First-principles data

amorphous Al2O3 on amorphous SiO2, Al atom (bonded to 3 O at 1.77 to 1.78 Å and 1 Si at 2.39 Å; 1.6 Å from the defect's centre; 2.0 Å into the amorphous Al2O3 from the interface) at an O vacancy (charge 0; 0.6 Å into the amorphous Al2O3 from the interface) in a stack
functional: HSE06 ΔSCF
remark: atoms' shifts narrowly missed their lab check; one small model of the interface; the frozen core made Al's shifts 12% off in test molecules
E_B(Al 2p, with defect) − E_B(Al 2p, same atom without defect): -0.29 eV

Al2O3 on Ga-terminated GaSb(001), Al atom (bonded to 5 O at 1.74 to 1.97 Å; 2.8 Å into the amorphous Al2O3 from the interface) in a stack
functional: HSE06 ΔSCF
remark: atoms' shifts narrowly missed their lab check; one small model of the interface; the frozen core made Al's shifts 12% off in test molecules
Al 2p binding energy shift relative to the average inside the amorphous Al2O3: -0.49 eV